DFT results

When ordered SrFeAs₁.₅P₀.₅ in Pm (double counting: fixed, bands: pbesol, kelvin: 600) is calculated with PBEsol+DMFT at 600 K with a fixed double counting, the magnetic-ion contribution to the states at the poorer edge of the DMFT gap (0 if there is no gap or a wide band sets it) is 0.00 %. We ran hybrid DFT (HSE06) on ordered Na₀.₅Li₀.₅LuN₄O₁₂ in P1 and found that its formation enthalpy is -0.9 eV/atom. When the iron titanium oxide Fe₂TiO₅ in C2 is calculated with r2SCAN+U, the formation enthalpy is -2.2 eV/atom. Measurements on Fe2TiO5 (pseudobrookite, Cmcm) find a formation enthalpy of -2.2717 eV/atom (298 K). We ran r2SCAN+U on YMo₃B₄O₁₂ in R32 and found that its volume per atom is 11 Å³ per atom.